Calculated properties

Task: estimate the DFT-PBEsol result for Fe2NiB (I-4, no. 82) (+0.5% biaxial strain parallel to (001)).
Answer: net spin moment 0.97 μB per atom

Q: What does DFT-PBEsol give for Fe3Ni (Pm-3m) (on the lattice of Fe3Pd)?
A: The net spin moment is 2.16 μB per atom.